Simulation summary

[GGA-PBEsol] Li2SrNb2S7 (space group I4/mmm, no. 139): density of states within about 0.4 eV of the Fermi level = 0.232 states/eV per atom
[DFT-LDA] Sn3P4 (space group P63/m, no. 176): theoretical band gap = 0.00 eV
[rev-vdW-DF2] Ge2SbAsTe5 (space group P3m1, no. 156), uniaxial [1-100] strain of -0.8%: energy relative to the unstrained cell = 0.304 meV/atom, uniaxial stress, positive in tension = -0.608 GPa
[MACE-MPA-0 (machine-learned potential)] Ti2AgCu (space group P4mm) (remark: without LO-TO splitting): highest zone-center phonon frequency = 280 cm-1
[MEAM (force field)] Ni5Pd3 (space group I4/mmm, no. 139): lowest optical phonon at the zone centre (negative if imaginary) = 101.8 cm⁻¹
[GGA-PBE] TaNbMo2P4 (space group Imm2): density of states within about 0.2 eV of the Fermi level = 0.490 states/eV per atom
[GGA-PBE] ScFeGe (space group P-62m, no. 189), uniaxial [0001] strain of -1.6%: theoretical band gap = 0.00 eV
[HSE06@PBE] CdZn3S2Te2 (space group Cmm2, no. 35), (010) in-plane biaxial strain of -2%: theoretical smallest direct gap = 1.407 eV